harmonic transition-state theory on rev-vdW-DF2 gives the reaction Ti(CH3)2Cp2* → Ti(cyclo[CCHCHCHCH])(CH3)2(Cp)* + H* on Si-terminated C54-TiSi2(111) precovered with 8.8 Cl per nm² (cell cross-section 1.82 nm^2) (remark: this method missed its lab check on clean surfaces' barriers; the barrier may be far too high, as the path may not begin at the reactant's lowest pose; the surface itself rearranges; counts from the reactant's rearranged layer; the top may be too high, as its layer is in a higher form than the reactant's; may include a further rebuilding of the surface; may be too fast, as any rise to the separated fragments isn't counted) a log10 of the reaction probability per collision from the gas (300 °C, if the layer doesn't block it) of -22.4.
harmonic transition-state theory on rev-vdW-DF2 predicts that SiHCl3* → SiHCl2* + Cl* on the Si-terminated NbSi2(10-12) surface with 3.9 CH3O/nm² preadsorbed (cell cross-section 1.53 nm^2) (remark: this method missed its lab check on clean surfaces' barriers; the path may rise further; only an estimate, as no saddle converged; may be too fast, as any rise to the separated fragments isn't counted) has a log10 of the reaction probability per collision from the gas (300 °C, if the layer doesn't block it) of -3.0.
harmonic transition-state theory on r2SCAN+rVV10//rev-vdW-DF2 gives the reaction Ni(CH2CHCH2)(Cp)* → Ni(CH2CCH2)(Cp)* + H* on Si-terminated NiSi2(111) precovered with 5.2 CH2CHCH2 per nm² (cell cross-section 1.15 nm^2) (remark: the same calculation in rev-vdW-DF2 missed its lab check on clean surfaces' barriers; the layer has a lower arrangement that the search missed; the surface itself rearranges; counts from the reactant's rearranged layer; the top may be too high, as its layer is in a higher form than the reactant's; the search may have missed a lower arrangement of the layer; may be too fast, as any rise to the separated fragments isn't counted) a log10 of the reaction probability per collision from the gas (300 °C, if the layer doesn't block it) of -20.7.
harmonic transition-state theory on optB88-vdW//rev-vdW-DF2 predicts that TaBr5* → TaBr4* + Br* on the Si-terminated TaSi2(10-12) surface with 6.5 CH3/nm² preadsorbed (cell cross-section 1.53 nm^2) (remark: the same calculation in rev-vdW-DF2 missed its lab check on clean surfaces' barriers; the saddle has no imaginary mode on a rigid slab; the surface itself rearranges; the layer rearranges into a higher form than its reference, and a lower one may exist; getting through the layer probably has a higher barrier; may be too fast, as any rise to the separated fragments isn't counted) has a log10 of the reaction probability per collision from the gas (300 °C, if the layer doesn't block it) of -4.4.
harmonic transition-state theory on r2SCAN+rVV10//rev-vdW-DF2 gives WO2Cl2* → WOCl2* + O* on Cl-precovered, Si-terminated tetragonal WSi2(112) (8.0 Cl/nm²) (cell cross-section 1.24 nm^2) (remark: the same calculation in rev-vdW-DF2 missed its lab check on clean surfaces' barriers; the layer has a lower arrangement that the search missed; the surface itself rearranges; the layer rearranges into a higher form than its reference, and a lower one may exist; may include a further rebuilding of the surface; may be too fast, as any rise to the separated fragments isn't counted) a log10 of the reaction probability per collision from the gas (300 °C, if the layer doesn't block it) of -3.8.
harmonic transition-state theory on RPBE//rev-vdW-DF2 predicts that the bond-breaking step MoOCl3* → MoOCl2* + chlorine adatom on molybdenum (110) with a preadsorbed CO density of 10.7 nm⁻² (cell cross-section 1.12 nm^2) (remark: the saddle has no imaginary mode on a rigid slab; may be too fast, as any rise to the separated fragments isn't counted) has a log10 of the reaction probability per collision from the gas (300 °C, if the layer doesn't block it) of -32.1.
harmonic transition-state theory on rev-vdW-DF2 gives the surface reaction CH3CH(CH3)OH* → CH3CH(CH3)O* + H* on the (111) face of rhodium at an initial methylcyclopentadienyl (MeCp) coverage of 1.9 nm⁻² (cell cross-section 1.57 nm^2) (remark: this method missed its lab check on clean surfaces' barriers; any barrier to entering the layer is left out; may be too fast, as any rise to the separated fragments isn't counted) a log10 of the reaction probability per collision from the gas (300 °C, if the layer doesn't block it) of -1.8.
harmonic transition-state theory on RPBE//rev-vdW-DF2 gives the formation of NH2NH* and H* from N2H4* on the Ir(111) slab with EtCp preadsorbed at a surface density of 1.9 nm⁻² (cell cross-section 1.61 nm^2) (remark: any barrier to entering the layer is left out) a log10 of the reaction probability per collision from the gas (300 °C, if the layer doesn't block it) of -8.1.
harmonic transition-state theory on r2SCAN+rVV10//rev-vdW-DF2 predicts that Co(CO)3(NO)_ad → Co(CO)2(NO)_ad + CO_ad on H-precovered CoSi2(111) (Si-term., 8.1 H_ad/nm²) (cell cross-section 1.12 nm^2) (remark: the same calculation in rev-vdW-DF2 missed its lab check on clean surfaces' barriers; counts from the reactant's rearranged layer; the top may be too high, as its layer is in a higher form than the reactant's; any barrier to entering the layer is left out; may be too fast, as any rise to the separated fragments isn't counted) has a log10 of the reaction probability per collision from the gas (300 °C, if the layer doesn't block it) of -5.5.
harmonic transition-state theory on rev-vdW-DF2 predicts that the decomposition of Co(CO)4* to Co(CO)3* + CO* on CH3-covered Co/Si-terminated CoSi(100) at 5.1 CH3/nm² (cell cross-section 1.17 nm^2) (remark: this method missed its lab check on clean surfaces' barriers; the barrier may be too low, as DFT didn't follow the whole path; no saddle was found on the path; may be too fast, as any rise to the separated fragments isn't counted) has a log10 of the reaction probability per collision from the gas (300 °C, if the layer doesn't block it) of 0.0.
harmonic transition-state theory on optB88-vdW//rev-vdW-DF2 gives the reaction Ru(cymene)(tmm)* → Ru(cymene)* + tmm* on Ru(0001) precovered with 5.0 O per nm² (1.59 nm² cell, cymene: p-cymene, tmm: trimethylenemethane) (remark: the same calculation in rev-vdW-DF2 missed its lab check on clean surfaces' barriers; the path may rise further; any barrier to entering the layer is left out; only an estimate, as no saddle converged; may be too fast, as any rise to the separated fragments isn't counted) a log10 of the reaction probability per collision from the gas (300 °C, if the layer doesn't block it) of -2.9.
harmonic transition-state theory on rev-vdW-DF2 predicts that the reaction SiH2I2* → SiH2I* + I* on Si-terminated Mo3Si(110) precovered with 5.9 I per nm² (1.35 nm² cell) (remark: this method missed its lab check on clean surfaces' barriers; any barrier to entering the layer is left out; only an estimate, as no saddle converged) has a log10 of the reaction probability per collision from the gas (300 °C, if the layer doesn't block it) of -16.1.